Calculated properties

| Compound | Space group | Case | Functional | Voronoi spin population of the atom [electrons] |
|---|---|---|---|---|
| monoclinic HfO2 | P21/c | Nb on Hf's site next to interstitial F, charge -2, spin 1, about C1 symmetry, nucleus: Nb with 7 O at 2.07 to 2.33 Å, part of the defect and with the most spin | PBEsol on HSE06 geometries | 1.304 |